| Compound | Case | Theory | Smallest bonded Ir–Ir distance [Å] | Largest bond length d(Ir–Ir) [Å] | Distance from surface Ir to the bonded C atom of the adsorbate [Å] |
|---|---|---|---|---|---|
| bare Ir(111) | surface Ir atom (bonded to 9 Ir, and to C of the adsorbate; 0.1 Å above the adsorbate-free surface's top heavy atom; one of 3 alike) beside intact adsorbed CF, coverage 0.98 per nm² | r2SCAN+rVV10 | 2.66 | 2.81 | 2.00 |